{"compound": "chalcopyrite-ordered In0.5Ga0.5As", "method": "DD-r2SCANH with spin-orbit coupling", "calculated band-gap energy [eV]": 0.69, "experiment": "In0.5Ga0.5As (alloy, F-43m): band gap 0.72 eV (polycrystal, 300 K, direct, n = 5e16 to 2.5e18 cm-3, photoconductivity)"}